First-principles data

According to PW91, InAlAsSb in Pmm2 has a wavenumber of the lowest-lying optical phonon at the Brillouin zone centre (negative if imaginary) of 55.73 cm-1.
According to DFT-PBEsol, MoCSi in #107 (+1.6% biaxial strain in the (001) plane, other dimensions held) has a wavenumber of the lowest-lying optical phonon at the Brillouin zone centre (negative if imaginary) of 146.4 cm-1.
At the DFT-PBEsol level, a sheet of boron nitride (BN) (+2% biaxial strain in its plane) shows a wavenumber of the lowest-lying optical phonon at the Brillouin zone centre (negative if imaginary) of 807.3 cm-1.
At the DFT-PBEsol level, nickel monosilicide (NiSi) in #59 shows a wavenumber of the lowest-lying optical phonon at the Brillouin zone centre (negative if imaginary) of 179.2 cm-1.
According to DFT-PBEsol, ordered ScIn0.5Ga0.5O3 in #146 has a wavenumber of the lowest-lying optical phonon at the Brillouin zone centre (negative if imaginary) of 150.5 cm-1.
At the MACE-MPA-0 (machine-learned potential) level, HgMg2SSe2 in #44 shows a wavenumber of the lowest-lying optical phonon at the Brillouin zone centre (negative if imaginary) of 33.11 cm-1.
At the DFT-PBEsol level, CuInO2 in P63/mmc (on the lattice of CuGaO2) shows a wavenumber of the lowest-lying optical phonon at the Brillouin zone centre (negative if imaginary) of -44.41 cm-1, a ⟨ε∞⟩ of 5.778 and a n∞ (orientational average) of 2.404.
At the MACE-MPA-0 (machine-learned potential) level, BaPbO2 in #123 shows a wavenumber of the lowest-lying optical phonon at the Brillouin zone centre (negative if imaginary) of -260.6 cm-1.
At the MACE-MPA-0 (machine-learned potential) level, Cr2WAlN4 in #156 shows a wavenumber of the lowest-lying optical phonon at the Brillouin zone centre (negative if imaginary) of 52.20 cm-1.
At the DFT-PBE level, rhombohedral KO3I in R3m shows a wavenumber of the lowest-lying optical phonon at the Brillouin zone centre (negative if imaginary) of 83.42 cm-1, a ⟨ε∞⟩ of 3.504, a n∞ (orientational average) of 1.872 and a birefringence (ne − no) of -0.134. In the lab, KO3I (P1) shows a refractive index of 1.8317 (at 589 nm, middle principal value).
At the DFT-PBEsol level, Zr3NbN4 in #65 (+1.12% shear strain between [001] and [010]) shows a wavenumber of the lowest-lying optical phonon at the Brillouin zone centre (negative if imaginary) of 138.6 cm-1.
According to SevenNet-l3i5 (machine-learned potential), LaCo2C2 in #139 has a wavenumber of the lowest-lying optical phonon at the Brillouin zone centre (negative if imaginary) of 78.78 cm-1.